r2SCAN run on ScFeB4 (Pbam), (010) surface, ending in B over B and Sc finished: average surface stress (f_xx + f_yy)/2 (positive in tension) = 0.5 N/m
r2SCAN run on (103) SrCu₂Ge₂ surface (No. 139), Cu-terminated, with Ge beneath finished: average surface stress (f_xx + f_yy)/2 (positive in tension) = -0.1 N/m
r2SCAN run on DyTaO4 (P2/c), (010) surface, ending in 2 O over Dy (remark: 4f levels left out) finished: average surface stress (f_xx + f_yy)/2 (positive in tension) = 1.4 N/m
r2SCAN run on (001) Zr₃Ge surface (No. 86), terminated by Zr (out of ZrGe), with Ge (out of ZrGe), Zr, Zr, Zr, Zr, ZrGe, ZrGe and Zr beneath finished: average surface stress (f_xx + f_yy)/2 (positive in tension) = 1.0 N/m
r2SCAN run on (111) CsCl-type LaHg surface, terminated by a half-occupied layer of Hg, with La beneath finished: average surface stress (f_xx + f_yy)/2 (positive in tension) = 1.1 N/m
r2SCAN run on Ag2SO3 (P21/c), (001) surface, ending in O over Ag finished: average surface stress (f_xx + f_yy)/2 (positive in tension) = -0.6 N/m
r2SCAN run on (102) Cd₃BeS₄ surface (No. 121), S-terminated, with Cd₃BeS₂ beneath finished: average surface stress (f_xx + f_yy)/2 (positive in tension) = 0.1 N/m
r2SCAN run on (100) BaCuTeF surface (No. 129), BaCuTeF-terminated, with BaCuTeF beneath finished: average surface stress (f_xx + f_yy)/2 (positive in tension) = 0.5 N/m
r2SCAN run on (100) UIrSi₃ surface (No. 107), UIrSi₃-terminated, with UIrSi₃ beneath finished: average surface stress (f_xx + f_yy)/2 (positive in tension) = 2.6 N/m
r2SCAN+rVV10 run on NaYbP2S6 (P-1), (010) surface, ending in S over P finished: average surface stress (f_xx + f_yy)/2 (positive in tension) = -0.1 N/m
r2SCAN+rVV10 run on Ti3Te5 (P-1), (01-1) surface, ending in half a plane of Ti over 5 Te, Ti and 3 Ti finished: average surface stress (f_xx + f_yy)/2 (positive in tension) = 0.1 N/m
r2SCAN run on (010) orthorhombic OsB₂ surface (No. 59), terminated by a half-occupied layer of Os, with B beneath finished: average surface stress (f_xx + f_yy)/2 (positive in tension) = 1.9 N/m
r2SCAN+rVV10 run on (110) In₂GeTe surface (No. 122), In-terminated, with GeTe beneath finished: average surface stress (f_xx + f_yy)/2 (positive in tension) = 0.5 N/m
r2SCAN run on (101) Ti₂Cu₃ surface (No. 129), terminated by a half-occupied layer of Cu, with TiCu beneath finished: average surface stress (f_xx + f_yy)/2 (positive in tension) = 2.2 N/m
r2SCAN run on (100) Sr₄Ti₄O₁₁ surface (No. 38), terminated by a half-occupied layer of Sr₂O, with O beneath finished: average surface stress (f_xx + f_yy)/2 (positive in tension) = 1.0 N/m
r2SCAN run on Bi5Cu4S10 (C2/m), (010) surface, ending in Bi5Cu4S10 over Bi5Cu4S10 finished: average surface stress (f_xx + f_yy)/2 (positive in tension) = 0.3 N/m
r2SCAN+rVV10 run on (001) Rb₄Fe₂S₅ surface (No. 2), S-terminated, with Rb beneath finished: average surface stress (f_xx + f_yy)/2 (positive in tension) = 0.3 N/m
r2SCAN run on (101) β-SrSi₂ surface (No. 141), Sr-terminated, with Si beneath finished: average surface stress (f_xx + f_yy)/2 (positive in tension) = 0.6 N/m
r2SCAN run on (0001) Mg₂B surface (No. 164), Mg-terminated, with Mg and 2 B beneath finished: average surface stress (f_xx + f_yy)/2 (positive in tension) = 1.4 N/m
r2SCAN+rVV10 run on (100) Rb₂WS₄ surface (No. 62), S-terminated, with Rb beneath finished: average surface stress (f_xx + f_yy)/2 (positive in tension) = 0.1 N/m
r2SCAN run on open-framework Si (Si24) (No. 63), (001) slab, Si-terminated, with Si and Si beneath finished: average surface stress (f_xx + f_yy)/2 (positive in tension) = -0.4 N/m
r2SCAN run on (010) ScPd₂Sn₂ surface (No. 59), ScPd₂Sn₂-terminated, with ScPd₂Sn₂ beneath finished: average surface stress (f_xx + f_yy)/2 (positive in tension) = 1.6 N/m
r2SCAN+rVV10 run on (101̄) Cs(C₂HO₄)(C₂H₂O₄)·2H₂O surface (No. 2), terminated by a half-occupied layer of H, with O, a half-occupied layer of H and Cs beneath finished: average surface stress (f_xx + f_yy)/2 (positive in tension) = 0.0 N/m
r2SCAN+rVV10 run on Rb2PtI6 (Fm-3m), (111) surface, ending in RbI3 over Pt finished: average surface stress (f_xx + f_yy)/2 (positive in tension) = 0.1 N/m